Calculated properties

Within rev-vdW-DF2, Ir(EtCp)(cod) adsorbed on Ir(211) precovered with 5.5 H per nm² (1.82 nm² cell, cod: 1,5-cyclooctadiene) (remark: an adsorbate's ring lies on the surface, and has nearly left its metal) is found to have a nearest-neighbour distance from adsorbate Ir to surface Ir of 2.70 Å, a nearest-neighbour C_ads–Ir_surf distance of 2.07 Å, a maximum C-C bond length within the adsorbate of 1.54 Å and a maximum Ir-C bond length within the adsorbate of 2.22 Å.